Calculated properties

M-phase (P21/c) Hf₀.₅Zr₀.₅O₂ (110) film with 8 layers of metal ions and vacuum on both sides, hafnium and zirconium occupying alternate planes, 3 NH₃ added to each face of the 38 Å² cell by PBEsol on r2SCAN+rVV10 geometries (remark: not checked against measurements) → surface formation energy (mean of both faces, relative to the crystal and free NH3 at 0 K) 0.21 J/m^2, total energy referenced to the bulk monoclinic (P21/c) crystal and isolated NH₃ molecules at T = 0 K 63.1 meV per cation, relative energy of the parent bulk polymorph, referenced to bulk monoclinic P21/c 0.1 meV per cation, adsorption energy per NH₃ relative to the bare film (negative if favorable) -0.985 eV